Task: estimate the PBE0@PBE result for the (11-20) HfSiC2 surface (space group R3m, rhombohedral) (t_film = 8.2 Å).
Answer: ionization energy 4.54 eV

Q: What does DFT-PBEsol give for substitutional boron on the silicon site (site 1 of 5) in ordered Ge0.1Si0.9 (space group Cm, monoclinic) (1-in-27 replacement) (remark: doubtful)?
A: The substitution energy is 0.59 eV.

Task: estimate the PET-MAD-S 1.6 (machine-learned potential) result for TiSi3O8 (space group C222, orthorhombic).
Answer: volume 9.2 Å³/atom

Task: estimate the DFT-PBE result for a neutral Na-on-In antisite in NaInSe2 (space group R-3m) (28-atom cell, from the pure elements) (remark: doubtful: it includes the strain energy of another functional's geometry).
Answer: defect formation energy 1.31 eV

Q: What does DFT-PBEsol give for a neutral tellurium monovacancy in wurtzite MgTe (tellurium-rich, 36 atoms/cell)?
A: The defect formation energy is 3.42 eV.

Q: What does PET-OMat-S (machine-learned potential) give for substitutional lead on the bismuth site (site 1 of 3) in a sheet of Bi3SbTe6 (1-in-6 replacement)?
A: The substitution energy is -0.01 eV.

Q: What does DFT-PBE give for the (0001) surface of LiAg2 (space group P-3m1) (20.5 Å film)?
A: The work function is 3.98 eV.

Q: What does DFT-r2SCAN give for a neutral Li-on-Si antisite in LiRh2Si2 (space group P4/mbm) (30-atom cell, from the pure elements)?
A: The defect formation energy is -0.17 eV.